crystal  case  method  remark  mean nearest-neighbour distance of vanadium [Å]  off-centre displacement of vanadium [Å]  total spin moment per impurity [Bohr magnetons]  mean nearest-neighbour distance at the substitution site in the pristine host [Å]
V-doped Si3Ge (P-4m2, 6.25% of Ge sites substituted, 7.5×10²⁰ cm⁻³)  alloy with chemical order, periodic uncharged dopants, r2SCAN-optimized lattice of the undoped material, site-symmetry group -42m  DFT (r2SCAN)  not checked against measurements  2.437  0.00  1.07  2.396
Si (Fd-3m) substitutionally doped with 1.5×10²¹ cm⁻³ V (3.12 at.%)  periodically repeated neutral impurity with -43m point symmetry, at the pure host's r2SCAN lattice constants  DFT (r2SCAN)  not checked against measurements  2.465  0.00  2.94  2.357